Computed values

Ba₅Bi₂Cl₂O₉ (R-3m, #166); r2SCAN; total magnetic moment per atom: 0.00 Bohr magnetons per atom
CrOs₃Ta₂V₂ (Pm, #6); r2SCAN; heat of formation: -0.23 eV atom⁻¹